formula & space group & case & theory & remark & result \\
\hline
trigonal BiCo$_{2}$O$_{6}$ (11$\bar{2}$0) surface & P$\bar{3}$1m & 4.9 Å thick layer & HSE06 & doubtful: it includes the strain energy of another functional's geometry & surface energy 0.98 J/m2 \\
trigonal BaGa$_{2}$In$_{2}$Mg & P$\bar{3}$m1 & - & HSE06 & - & density of states within about 0.4 eV of the Fermi level 0.413 states/eV per atom \\